DFT results

Within r2SCAN+D3(BJ), Y3CuZn2 in P4/mmm is found to have a calculated band gap of 0.00 eV.